Computed values

A Zn atom (bonded to 3 O and 1 H; to 4 O without the defect; 1.69 Å from the defect) at an O vacancy holding two H (charge 0; as two H on metals; the missing O was bonded to 3 In and 1 Ga; nearest metals Ga at 1.7 Å, In at 2.1 Å, In at 2.3 Å, In at 2.6 Å and Zn at 3.4 Å) in amorphous-phase InGaZnO4 was studied in HSE06 on r²SCAN geometries (remark: such values missed their lab check; a learned potential made the glass), where its nuclear quadrupole coupling constant C_Q of ⁶⁷Zn equals 17.1 MHz. A Zn atom (bonded to 4 O; to 5 O without the defect; 3.54 Å from the defect) at an O vacancy holding one H (charge -1; as H on metal; the missing O was bonded to 2 In, 1 Ga and 1 Zn; nearest metals Zn at 1.9 Å, In at 2.0 Å, In at 2.5 Å, Ga at 2.6 Å and Zn at 3.2 Å) in non-crystalline In–Ga–Zn oxide with [In]:[Ga]:[Zn] = 2:1:2 was studied in LAK on r²SCAN geometries (remark: such values missed their lab check; a learned potential made the glass; metals trap two of the electrons, and in HSE06 such forms are almost never as stable as charge +1), where its nuclear quadrupole coupling constant C_Q of ⁶⁷Zn equals 26.8 MHz. Within HSE06 on r²SCAN geometries, a Zn atom (bonded to 4 O; 3.61 Å from the defect) at an O vacancy holding one H (charge -1; as H on metal; the missing O was bonded to 1 In and 2 Zn; nearest metals Zn at 1.8 Å, In at 2.1 Å, Zn at 2.8 Å, Zn at 2.8 Å and Zn at 3.0 Å) in non-crystalline In–Ga–Zn oxide with [In]:[Ga]:[Zn] = 1:3:6 (remark: such values missed their lab check; a learned potential made the glass; it may ionize in a larger cell; metals trap two of the electrons, and in HSE06 such forms are almost never as stable as charge +1) is found to have a nuclear quadrupole coupling constant C_Q of ⁶⁷Zn of 15.7 MHz. Within HSE06 on r²SCAN geometries, a Zn atom (neighbours O at 1.93, 1.94 and 2.02 Å; H at 1.65 Å; nearest metal Zn at 2.99 Å; 1.65 Å from the defect) at an O vacancy holding one H (charge -1; as H on metal; the missing O was bonded to 1 Ga and 2 Zn; nearest metals Zn at 2.0 Å, Zn at 2.0 Å, Ga at 2.1 Å, In at 2.6 Å and Ga at 3.3 Å) in non-crystalline In–Ga–Zn oxide with [In]:[Ga]:[Zn] = 5:1:3 (remark: such values missed their lab check; a learned potential made the glass; metals trap two of the electrons, and in HSE06 such forms are almost never as stable as charge +1) is found to have a nuclear quadrupole coupling constant C_Q of ⁶⁷Zn of -19.1 MHz and a quadrupolar asymmetry parameter ηQ of 0.55. Within r2SCAN meta-GGA, a Zn atom (bonded to 4 O; 3.26 Å from the defect) at interstitial H (charge -1; as H on metal; nearest metals Ga at 1.5 Å, Ga at 2.7 Å, In at 2.8 Å, Ga at 3.0 Å and Ga at 3.0 Å) in non-crystalline In–Ga–Zn oxide with [In]:[Ga]:[Zn] = 1:2:1 (remark: such values missed their lab check; a learned potential made the glass; usually not the lowest form at this charge; includes a lasting rearrangement of the glass) is found to have a nuclear quadrupole coupling constant C_Q of ⁶⁷Zn of 9.6 MHz and a quadrupolar asymmetry parameter ηQ of 0.78.